Calculated properties

Calculations on an O vacancy (charge +1; the missing O was bonded to 1 Ga and 2 Zn; nearest metals Zn at 1.8 Å, Ga at 1.8 Å, Zn at 2.3 Å, Zn at 2.6 Å and Zn at 3.2 Å) in amorphous InGaZnO₄ (a-InGaZnO₄) with r²SCAN (remark: not checked against measurements; a learned potential made the glass; it may ionize in a larger cell; this form is never the stable one in HSE06) yield an RMS field spread σB of the whole In, Ga and H EPR hyperfine pattern about its center of gravity of 31.4 mT, an overall ESR hyperfine broadening from In, Ga and H nuclei (standard deviation σ, single dominant nucleus excluded) of 10.1 mT and a participation ratio (PR) of the spin density as a fraction of a roughly 170-atom cell of 0.056.